rSCAN predicts that CaHgAs in P6$_{3}$/mmc has an electronic DOS in a window of about ±0.2 eV centered on the Fermi energy of 0.378 states/eV per atom.
PBEsol predicts that Li4InGe in P-6m2 has an electronic DOS in a window of about ±0.2 eV centered on the Fermi energy of 0.321 states/eV per atom.